DFT results

[PBEsol] Hf6ZnBi2 intermetallic in P-62m, no. 189: lowest optical phonon at the zone centre (negative if imaginary) = 70.51 cm⁻¹
[PBEsol] calcium zirconium lead oxide Ca2ZrPbO6 in P21/c, no. 14: volume = 13.1 Å³ per atom
[r2SCAN] MgZrPd2 intermetallic in P4/mmm, no. 123 (remark: doubtful): Young's modulus (Hill average) = 48.98 GPa
[HSE06] W2Ru5 intermetallic in R-3m, no. 166: density of states within about 0.2 eV of the Fermi level = 0.856 states/eV per atom
[v2-sregTM] CoIrCuZn intermetallic in F-43m, no. 216 (remark: doubtful: the run may have ended in a false, metastable or unconverged electronic or spin state): net moment = 0.59 μB per atom
[rVV10] ordered PbSe0.8Te0.2 in I4/m, no. 87: energy of formation = -0.53 eV per atom
[PBEsol] K4HF3 in Pm-3m, no. 221: volume = 19.2 Å³ per atom
[r2SCAN+D3(BJ)-ATM] C8H4I2O2 in C2/c, no. 15 (remark: doubtful): hole mass (harmonic mean over directions) = 4.597 m_e
[r2SCAN] HBr phase III in Cmc21, +2.4% biaxial strain in the (001) plane: mean electron mass = 0.39 electron masses
[HSE03] TiCu3 intermetallic in Pm-3m, no. 221 (remark: doubtful): volume = 13.6 Å³ per atom
[HSE06] Sn5SSe3Te in I4mm, no. 107, uniaxial strain ∥ [001]: +1%: mean transverse strain = -0.070 %
[r2SCAN] fluorite titanium(IV) oxide: energy of formation = -3.10 eV per atom [experiment: TiO2 (phase not stated): formation enthalpy = -944.7 kJ/mol, or -3.2639 eV/atom (from enthalpy of combustion of the metal)]
[r2SCAN+rVV10] GeSn2Zn3O6 in P4mm, no. 99, at 3 GPa: hole mass (harmonic mean over directions) = 0.846 m_e
[PBEsol] AlAgSiS4 in I-4, no. 82: volume = 21.4 Å³ per atom
[r2SCAN] Cu3AsSe4 in Amm2, no. 38: density = 5.567 g/cm³, mean distance to the nearest neighbour = 2.388 Å [experiment: Cu3AsSe4 (sphalerite): density = 5.61 g/cm³ (experimental)]
[PBEsol] ZrTiO4 in I41md: lattice constant a = 6.684 Å, lattice constant c = 6.193 Å, density = 4.875 g/cm³, mean distance to the nearest neighbour = 1.965 Å, shortest distance from Zr to its first shell of neighbours = 2.063 Å, longest distance from Zr to its first shell of neighbours = 2.098 Å [experiment: ZrTiO4 (orthorhombic, Pbcn): density = 5.15 g/cm³ (theoretical density from unit cell)]